Calculated properties

Cr23C6 (space group Fm-3m, No. 225), Mo substituting for Cr (3-fold site), sublattice concentration 1/23 | MS-B86bl | energy of substitution: 0.62 eV
KNa2PO3S (space group Cm, No. 8), Se substituting for S, sublattice concentration 1/4 | r2SCAN+D3(BJ)-ATM | energy of substitution: 0.55 eV